compound; symmetry; method; result
Au2HgGeTe4; I-42m; hybrid DFT (HSE06); formation energy -0.1 eV atom⁻¹
ordered CsAgZn0.5Hg0.5Se2; C222; r2SCAN+D3(BJ)-ATM; CBM effective mass 0.19 m_e